La8Ga7SbO24 (space group P-1, triclinic) by HSE -> strongest infrared line in HSE06 226 cm⁻¹, strength of the strongest infrared line in HSE06 3425 km/mol per formula unit, strength per volume of all the infrared lines in HSE06 77.59 km/mol per Å³, share of the strongest infrared line in the strength of all, in HSE06 9 %, highest vibration at Γ, without the longitudinal shift, in HSE06 673 cm⁻¹
Rb2HgF4 (space group I4/mmm, tetragonal) by HSE -> strongest infrared line in HSE06 347 cm⁻¹, strength of the strongest infrared line in HSE06 383 km/mol per formula unit, strength per volume of all the infrared lines in HSE06 8.45 km/mol per Å³, share of the strongest infrared line in the strength of all, in HSE06 31 %, highest vibration at Γ, without the longitudinal shift, in HSE06 347 cm⁻¹
Nd4O4S3 (space group Amm2, orthorhombic) by HSE -> strongest infrared line in HSE06 343 cm⁻¹, strength of the strongest infrared line in HSE06 2063 km/mol per formula unit, strength per volume of all the infrared lines in HSE06 37.31 km/mol per Å³, share of the strongest infrared line in the strength of all, in HSE06 27 %, highest vibration at Γ, without the longitudinal shift, in HSE06 537 cm⁻¹
GaAlN2 (space group P3m1, trigonal) by HSE (remark: with a line 90% as strong at 607 cm⁻¹) -> strongest infrared line in HSE06 646 cm⁻¹
wolframite-type FeNbO4 by HSE (remark: with a line 84% as strong at 450 cm⁻¹) -> strongest infrared line in HSE06 571 cm⁻¹
Ga(NO2)(NO3)4 (space group I-4, tetragonal) by HSE06+D3 (remark: relaxed again to a volume 9% larger than its try's) -> strongest infrared line in HSE06 1664 cm⁻¹, strength of the strongest infrared line in HSE06 2847 km/mol per formula unit, strength per volume of all the infrared lines in HSE06 31.74 km/mol per Å³, share of the strongest infrared line in the strength of all, in HSE06 34 %, highest vibration at Γ, without the longitudinal shift, in HSE06 2520 cm⁻¹